InPd$_{2}$Ti in #123 by PBEsol → enthalpy of formation -0.58 eV atom⁻¹